Computed values

When a knocked-on nitrogen atom in aluminum nitride (P6_3mc) (wurtzite phase, primary knock-on atom with 4 Al nearest neighbors, 192-atom simulation cell, T = 0 K, initial velocity along [0.11 0.08 -0.19 -1], 10° from the vector to a nearest neighbor, aimed 0.3 Å wide of the Al atom 1.9 Å ahead) is calculated with r²SCAN molecular dynamics, the max. PKA displacement (E_PKA = 11.9 eV) is 0.98 Å, the max. PKA displacement (E_PKA = 14.3 eV) is 1.03 Å, the max. PKA displacement (E_PKA = 17.2 eV) is 1.07 Å, the max. PKA displacement (E_PKA = 20.6 eV) is 1.13 Å, the max. PKA displacement (E_PKA = 24.8 eV) is 1.18 Å and the max. PKA displacement (E_PKA = 29.7 eV) is 1.13 Å.
We ran DFT-r2SCAN on an O atom (bonded to 2 In and 1 Ga; 2.50 Å from the defect) at interstitial H (charge +1; as a hydroxyl; nearest metals Zn at 2.5 Å, In at 2.6 Å, Ga at 2.6 Å, In at 3.3 Å and Ga at 3.4 Å) in amorphous In-Ga-Zn oxide (In:Ga:Zn = 4:2:3) (remark: such values missed their lab check; a learned potential made the glass; includes a lasting rearrangement of the glass) and found that its ¹⁷O C_Q is 4.87 MHz and its asymmetry parameter of the nuclear quadrupole interaction is 0.88.
We ran DFT (LDA) on perovskite-type YAlO3 (Pnma (No. 62), unstressed, pseudo-cubic axes ordered a ≤ b ≤ c) (remark: the same calculation in PBEsol on the r2SCAN+rVV10 structure missed its lab check) and found that its aa component of the electronic dielectric tensor is 4.05, its bb component of the electronic dielectric tensor is 4.18 and its high-frequency relative permittivity parallel to the c axis is 4.18.
When gaseous HfCl4(py) (name: tetrachloro(pyridine)hafnium) is calculated with ωB97M-V without VV10//ωB97X-D3(BJ) (remark: not checked against measurements), the isotropic static electronic polarizability is 23.6 Å^3.
We ran transition-state theory on r²SCAN+rVV10 on the reaction [C4H10O3P]* + Mo(cht)(CO)3 → [C4H10O3P]Mo(cht)(CO)2* + CO (Mo(cht)(CO)3 = tricarbonyl(cycloheptatriene)molybdenum) at a full inhibitor layer of butylphosphonic acid (bound by BuPO3H2 → PC4H10O3* + ½ H2; 5.9 per nm²) on Mo (110), bare (1.54 nm² slab cell, gas phase at 10 Pa) (remark: not checked against measurements; from a constrained structure, not a true saddle; the final products' energy is unknown; with estimated vibrations) and found that its log10 of net reaction events per site per second at 150 °C, disregarding competing reactions is -83.4, its log10 of net reaction events per site per second at 250 °C, disregarding competing reactions is -68.3 and its log10 of net reaction events per site per second at 350 °C, disregarding competing reactions is -58.0.
We ran r²SCAN ΔSCF on a Ga atom (with a share of the trapped electrons; neighbours O at 1.82, 1.88 and 1.90 Å; nearest metal Zn at 2.59 Å; 1.62 Å from the defect) at an O vacancy (charge 0; the missing O was bonded to 2 Ga and 1 Zn; nearest metals Zn at 1.3 Å, Ga at 1.6 Å, Ga at 1.7 Å, Ga at 3.5 Å and In at 3.8 Å) in low-density amorphous InGaZnO4 (4.75 g/cm³) (remark: not checked against measurements; a learned potential made the glass) and found that its gallium 2p core-level binding energy minus its mean value in the film without defects is -0.32 eV.
We ran HSE06-D3(BJ)//r²SCAN+rVV10 on the reaction O-H* + AlMe2(OiPr) → O-AlMe2* + iPrOH (AlMe2(OiPr) = isopropoxodimethylaluminium) at a full inhibitor layer of acetic acid (bound by AcOH + OH* → C2H3O2* + H2O; 5.4 per nm²) on amorphous Al2O3 with 7.2 OH per nm² (1.11 nm² cell) (remark: not checked against measurements; one patch of a glass that a learned potential made; the reference layer relaxed to a lower form; the slab has a lower form) and found that its energy of the transition state with respect to the separated reactants is 1.02 eV, its E_a from the adsorbed state is 2.47 eV, its ΔE_TS, inhibited minus uninhibited surface, each at its best site is 3.43 eV, its ΔE_r for forming the adsorbed products from the non-interacting reactants is 0.57 eV and its ΔE_r for non-interacting reactants going to non-interacting products is 0.33 eV.
We ran DFT-r2SCAN on tetragonal (P42/nmc) HfO2:Y,F with Y at a cation-site fraction of 12.5% and F at an anion-site fraction of 6.25% (no applied stress, one SQS realization with cell contents Hf28Y4O60F4) (remark: not checked against measurements; the tetragonal cell is distorted, and is tetragonal only on average) and found that its computed VBM–CBM gap (counting any defect levels) is 4.83 eV.
When molybdenum at the yttrium position in cubic yttrium oxide (Wyckoff 8a site, 6-fold coordinated by O, mean neighbour distance 2.28 Å) is calculated with r²SCAN with HSE06 band edges (remark: such peaks were too low in GaN), the vertical emission energy for radiative electron capture by the +2 state is 1.93 eV.
When the etch step (*Si)2(*SiH)Si(NH2) + HF(g) + HF(g) → (*Si)2SiF(NH2) + *SiH2 + HF(g) (HF breaking the Si-Si dimer bond, with a second HF as the proton's relay) on Si(100)-(2×1) surface with one NH2 and one H per dimer (all NH2 on the same side of the dimer row) (cell area 1.18 nm²) is calculated with HSE06-D3(BJ)//r²SCAN+rVV10 (remark: its k-points omit Γ, so the gap may be too wide), the computed pre-reaction bandgap of the thin slab with surface states is 1.96 eV, the highest occupied orbital energy of the initial slab on the absolute vacuum scale is -4.84 eV, the E_LUMO (slab, before reaction, vs. vacuum) is -2.87 eV, the computed E_g (thin slab with surface states, after the step, any gaseous product desorbed) is 2.06 eV, the position of the slab's highest occupied electronic level after the step and loss of any gaseous product (vacuum level set to zero) is -4.84 eV and the slab LUMO energy vs. vacuum after reaction, with any gas-phase product removed is -2.77 eV.
We ran DFT-HSE06 on wurtzite AlN with Ca on 6.25% of the cation sites and compensating vacancies on 2.08% of the N sites (stress-free, one quasi-random Al45Ca3N47 cell) (remark: not checked against measurements) and found that its cell length a is 3.150 Å and its cell parameter c is 4.994 Å.
When the reaction O-H* + Ru(EtCp)(NC4H4) → O-Ru(NC4H4)* + EtCpH (Ru(EtCp)(NC4H4) = (ethylcyclopentadienyl)(pyrrolyl)ruthenium) on amorphous TiO2 with 4.1 OH/nm² (1.46 nm² slab cell, gas phase at 10 Pa) is calculated with transition-state theory on optB88-vdW//r²SCAN+rVV10 (remark: r2SCAN+rVV10 missed its lab check on sticking probabilities; one patch of a glass that a learned potential made; the saddle may be that of another motion; with estimated vibrations), the log10 of the forward rate constant from the adsorbed state (s⁻¹) at 250 °C is -4.9.
When the gas-phase reaction Zn(NEt2)2 + NH3 → Zn(NH2)(NEt2) + HNEt2 is calculated with CCSD(T)//PBE0-D3(BJ) (remark: not checked against measurements), the enthalpy of reaction at 298 K is 10.6 kJ mol⁻¹.
When perovskite SrTiO3 ((001) film at +1% biaxial strain, space group Ima2, pseudocubic axes a ≤ b) is calculated with DFT (LDA) (remark: not checked against measurements; the cell is polar, so this may be a frozen ferroelectric's response; its symmetry isn't settled; omits the quantum motion that keeps real SrTiO3 non-polar), the polarization estimated from nominal ionic charges is 14.5 μC/cm².
When a C atom (in C8H8O2Ru; bonded to H, 2 C and Ru; C-C 1.42 to 1.43 Å, C-Ru 2.16 Å; one of 2 alike) of the adsorbed product of the step Ru(chd)(CO)3 → Ru(chd)(CO)2* + CO (chd = 1,3-cyclohexadiene) on (0001) surface of β-Si3N4 with NH2 and NH coverages of 6.0 and 6.0 nm⁻² (adsorbed at a surface density of 0.67 × 10¹⁴ per cm²) is calculated with HSE06 ΔSCF on r²SCAN+rVV10 geometries (remark: its lab check passed, but had no case like this; the product may have lower forms), the E_B(C 1s) (adsorbate-free surface E_vac = 0, calibrated to one experimental line) is 288.99 eV.
We ran PBEsol at r²SCAN's lattice on the complex formed by a silicon-on-carbon antisite and an interstitial oxygen atom in 4H-silicon carbide (4H polytype, charge -2, Cs symmetry, atom: the defect's O, with 3 Si as neighbours) and found that its highest local vibrational mode (LVM) frequency with only this atom allowed to move is 652 cm-1.